EAM (force field) gives cubic Ni7Ta [No. 225] (+3% strain along [110], no Poisson relaxation) a strain energy of 9.668 meV/atom and a stress along the uniaxial loading direction (positive for tension) of 8.394 GPa.